Task: estimate the r²SCAN+rVV10 with HSE06 band edges result for the 2D heterostructure In2Se3-oct/PtTeS.
Answer: conduction band offset ΔEc (positive if lower in PtTeS) -0.208 eV